{"formula": "SiCl4 adsorbed on bare Pd(111)", "case": "coverage 0.95 per nm², intact", "xc": "rev-vdW-DF2", "remark": "at best metastable, as a reacted form is lower in r2SCAN+rVV10", "shortest bond from adsorbate Si to surface Pd [Å]": 2.35}